Relaxed structures from a DFT study of CH3NC(CH3)N adsorbed on Al-terminated NiAl(100)

They can include metastable forms and reference structures, such as a clean host or a free molecule. Learned potentials proposed many of the starting structures, and made any amorphous part.

A slab (Al48C3H6N2Ni36), relaxed in rev-vdW-DF2 with the first 48 atoms held:
95
Lattice="10.3862 0 0 -3.9947 9.5872 0 0 0 27.5" pbc="T T F"
Al 1.997 0.4 6
Al 5.992 1.198 6
Al -0.399 1.997 6
Al 3.595 2.796 6
Al 7.59 3.595 6
Al 1.198 4.394 6
Al 5.193 5.193 6
Al -1.198 5.992 6
Al 2.796 6.791 6
Al 6.791 7.59 6
Al 0.399 8.389 6
Al 4.394 9.188 6
Ni 0 0 7.44
Ni 3.995 0.799 7.44
Ni 7.989 1.598 7.44
Ni 1.598 2.397 7.44
Ni 5.593 3.196 7.44
Ni -0.799 3.995 7.44
Ni 3.196 4.794 7.44
Ni 7.19 5.593 7.44
Ni 0.799 6.392 7.44
Ni 4.794 7.19 7.44
Ni -1.598 7.989 7.44
Ni 2.397 8.788 7.44
Al 1.997 0.4 8.881
Al 5.992 1.198 8.881
Al -0.399 1.997 8.881
Al 3.595 2.796 8.881
Al 7.59 3.595 8.881
Al 1.198 4.394 8.881
Al 5.193 5.193 8.881
Al -1.198 5.992 8.881
Al 2.796 6.791 8.881
Al 6.791 7.59 8.881
Al 0.399 8.389 8.881
Al 4.394 9.188 8.881
Ni 0 0 10.321
Ni 3.995 0.799 10.321
Ni 7.989 1.598 10.321
Ni 1.598 2.397 10.321
Ni 5.593 3.196 10.321
Ni -0.799 3.995 10.321
Ni 3.196 4.794 10.321
Ni 7.19 5.593 10.321
Ni 0.799 6.392 10.321
Ni 4.794 7.19 10.321
Ni -1.598 7.989 10.321
Ni 2.397 8.788 10.321
Al 5.967 1.229 11.747
Al 1.993 0.374 11.818
Al -0.386 1.966 11.764
Al 3.59 2.783 11.789
Al 7.585 3.58 11.752
Al 1.212 4.384 11.756
Al 5.184 5.232 11.772
Al -1.2 6.005 11.76
Al 2.801 6.793 11.761
Al 6.807 7.595 11.807
Al 0.383 8.399 11.78
Al 4.419 9.185 11.752
Ni -0.813 3.962 13.137
Ni 2.42 8.852 13.11
Ni 1.601 2.399 13.235
Ni 5.578 3.293 13.179
Ni 7.237 5.558 13.224
Ni 0.813 6.391 13.172
Ni 8.011 1.551 13.26
Ni 3.182 4.813 13.322
Ni 4.748 7.233 13.306
Ni 3.967 0.715 13.403
Ni -1.539 7.954 13.39
Ni 6.332 9.559 13.356
Al 5.979 1.309 14.507
Al -0.393 2.039 14.601
Al 3.602 2.808 14.618
Al 7.6 3.567 14.613
Al 1.144 4.393 14.602
Al 5.222 5.223 14.638
Al -1.15 5.899 14.619
Al 2.747 6.806 14.618
Al 6.808 7.524 14.632
Al 1.939 0.398 14.674
Al 0.503 8.307 14.715
Al 4.338 9.166 14.703
N 1.879 7.827 15.991
N 3.775 9.067 16.565
C 2.513 8.663 16.819
H 9.579 0.197 17.345
C 8.509 0.216 17.594
H 8.197 1.275 17.65
H 0.717 8.955 17.94
C 1.784 9.186 18.029
H 5.918 0.683 18.161
H 4.389 9.344 18.586
H 2.161 8.692 18.941

A slab (Al48C3H6N2Ni36), relaxed in rev-vdW-DF2 with the first 48 atoms held:
95
Lattice="10.3862 0 0 -3.9947 9.5872 0 0 0 27.5" pbc="T T F"
Al 1.997 0.4 6
Al 5.992 1.198 6
Al -0.399 1.997 6
Al 3.595 2.796 6
Al 7.59 3.595 6
Al 1.198 4.394 6
Al 5.193 5.193 6
Al -1.198 5.992 6
Al 2.796 6.791 6
Al 6.791 7.59 6
Al 0.399 8.389 6
Al 4.394 9.188 6
Ni 0 0 7.44
Ni 3.995 0.799 7.44
Ni 7.989 1.598 7.44
Ni 1.598 2.397 7.44
Ni 5.593 3.196 7.44
Ni -0.799 3.995 7.44
Ni 3.196 4.794 7.44
Ni 7.19 5.593 7.44
Ni 0.799 6.392 7.44
Ni 4.794 7.19 7.44
Ni -1.598 7.989 7.44
Ni 2.397 8.788 7.44
Al 1.997 0.4 8.881
Al 5.992 1.198 8.881
Al -0.399 1.997 8.881
Al 3.595 2.796 8.881
Al 7.59 3.595 8.881
Al 1.198 4.394 8.881
Al 5.193 5.193 8.881
Al -1.198 5.992 8.881
Al 2.796 6.791 8.881
Al 6.791 7.59 8.881
Al 0.399 8.389 8.881
Al 4.394 9.188 8.881
Ni 0 0 10.321
Ni 3.995 0.799 10.321
Ni 7.989 1.598 10.321
Ni 1.598 2.397 10.321
Ni 5.593 3.196 10.321
Ni -0.799 3.995 10.321
Ni 3.196 4.794 10.321
Ni 7.19 5.593 10.321
Ni 0.799 6.392 10.321
Ni 4.794 7.19 10.321
Ni -1.598 7.989 10.321
Ni 2.397 8.788 10.321
Al 2.054 0.414 11.777
Al 5.994 1.206 11.778
Al -0.391 1.98 11.779
Al 3.592 2.797 11.791
Al 7.586 3.587 11.762
Al 1.168 4.374 11.765
Al 5.172 5.199 11.774
Al -1.222 5.959 11.765
Al 2.789 6.842 11.776
Al 6.785 7.554 11.767
Al 0.424 8.43 11.785
Al 4.403 9.189 11.786
Ni 7.973 1.607 13.234
Ni 5.605 3.2 13.206
Ni 3.092 4.866 13.207
Ni 0.754 6.381 13.163
Ni -1.588 7.947 13.171
Ni -3.876 9.524 13.199
Ni 1.603 2.395 13.278
Ni -0.858 3.931 13.303
Ni 7.152 5.509 13.308
Ni 4.783 7.205 13.281
Ni 4.161 0.888 13.434
Ni 2.426 8.944 13.375
Al 2.081 0.378 14.593
Al -0.378 1.91 14.607
Al 3.581 2.904 14.627
Al 1.139 4.409 14.623
Al 5.101 5.184 14.597
Al -1.19 6.004 14.622
Al 2.74 6.854 14.594
Al 6.828 7.546 14.621
Al 0.381 8.345 14.576
Al 4.502 9.215 14.62
Al 7.605 3.62 14.706
Al 6.068 1.273 14.967
N 6.964 2.773 16.141
N 6.106 0.856 16.859
C 6.743 2.006 17.18
H 1.401 8.538 17.308
C 1.708 9.456 17.835
H 4.843 0.208 18.439
H 2.53 9.184 18.519
C 7.161 2.341 18.581
H 7.62 3.335 18.607
H 7.888 1.599 18.949
H 6.298 2.319 19.265
